Within r2SCAN meta-GGA, S substituting for Co at the Σ3 (112)[1-10] symmetric tilt boundary in fluorite CoSi2 (Co substitutional site, 1.1 Å off the boundary plane, 1 solute/1.04 nm²) (remark: not checked against measurements) is found to have a segregation energy from a substitutional site in bulk CoSi2 (negative if bound) of -0.44 eV.

Within r2SCAN meta-GGA, Al on a Si site at the Si-terminated CoSi2(111)/bcc Ta(110) coincidence interface (one impurity atom per 1.22 nm², near-coincidence match of 5:8 surface cells, in-plane rotation 24.7°, misfit accommodated by straining the tantalum 0.5% and -1.5%) (remark: not checked against measurements; an idealized interface, with no sites tried inside the Ta) is found to have a segregation energy from a substitutional site in bulk CoSi2 (negative if bound) (most stable site) of -0.35 eV.

substitution of Si by Mo at the coincidence interface formed by the Si-terminated (111) surface of CoSi2 and the N-terminated (0001) surface of WC-type TaN (Γ = 1/0.86 atoms/nm², 7:12 interface supercell, twisted by 10.9°, TaN lattice strained -2.2% and -2.2%) was studied in r2SCAN meta-GGA (remark: not checked against measurements; an idealized interface, with no sites tried inside the TaN; a lower structure may exist; the clean interface may be only metastable), where its segregation energy from a substitutional site in bulk CoSi2 (negative if bound) (most stable site) equals -0.63 eV.